First-principles data

With the relaxation of a second structure type (r2SCAN), we obtain for half-Heusler BiCePt a calculated Kohn–Sham gap of the ZrBeSi-type polymorph relative to the original structure of -0.13 eV and a volume change on transformation to the ZrBeSi-type structure of -3.5 %.
With the relaxation of a second structure type (r2SCAN), we obtain for ZrAgIn (F-43m) a calculated Kohn–Sham gap of the ZrBeSi-type polymorph relative to the original structure of -0.12 eV and a volume change on transformation to the ZrBeSi-type structure of -9.5 %.
With the relaxation of a second structure type (r2SCAN), we obtain for half-Heusler yttrium palladium bismuthide (F-43m, No. 216) a calculated Kohn–Sham gap of the ZrBeSi-type polymorph relative to the original structure of -0.18 eV and a volume change on transformation to the ZrBeSi-type structure of -3.4 %.
With the relaxation of a second structure type (r2SCAN), we obtain for half-Heusler PdSbSc a calculated Kohn–Sham gap of the ZrBeSi-type polymorph relative to the original structure of -0.33 eV and a volume change on transformation to the ZrBeSi-type structure of -4.2 %.
Calculations on CoScTe (F-43m, No. 216) with the relaxation of a second structure type (r2SCAN) yield a calculated Kohn–Sham gap of the ZrBeSi-type polymorph relative to the original structure of -1.05 eV and a volume change on transformation to the ZrBeSi-type structure of 2.1 %.
With the relaxation of a second structure type (r2SCAN), we obtain for cubic lithium zinc antimonide a calculated Kohn–Sham gap of the ZrBeSi-type polymorph relative to the original structure of -0.33 eV and a volume change on transformation to the ZrBeSi-type structure of 5.7 %.